Simulation summary

r²SCAN+rVV10 gives monoclinic Bi₂Se₃O₁₀ (C2/c) an enthalpy of formation of -1.06 eV per atom.

HSE06 gives pyrite-type ZnSe₂ an enthalpy of formation of -0.45 eV per atom.

r²SCAN predicts that cubic SnAlV₆ (Pm3̄) has an enthalpy of formation of -0.15 eV per atom.

r²SCAN gives rhombohedral Al₃MoHf₂ (R3̄m) an enthalpy of formation of -0.46 eV per atom.

r²SCAN predicts that zinc-blende MgSe (F-43m) has an enthalpy of formation of -1.47 eV per atom. Experimentally, MgSe (NaCl type (B1), Fm-3m) has a formation enthalpy of -272 kJ/mol (298 K).

r²SCAN gives rhombohedral Pd₄Mg₃Sb (R3̄m) an enthalpy of formation of -0.67 eV per atom.

r²SCAN gives triclinic V₆TaBiSr₄O₂₂ (P1) an enthalpy of formation of -2.81 eV per atom.

r²SCAN gives monoclinic FeZr₂Si₂ (C2/m) an enthalpy of formation of -0.80 eV per atom.

r²SCAN gives tetragonal Al₂RuCo (P4/mmm) an enthalpy of formation of -0.63 eV per atom.

r²SCAN predicts that Cd3SiO5 (P4/nmm) has an enthalpy of formation of -1.89 eV per atom.

r²SCAN predicts that cubic ordered Hf₀.₂₅Zr₀.₇₅C (Pm3̄m) has an enthalpy of formation of -1.02 eV per atom.

r²SCAN predicts that tetragonal ordered AgIn₀.₅Al₀.₅Te₂ (I4̄) has an enthalpy of formation of -0.41 eV per atom.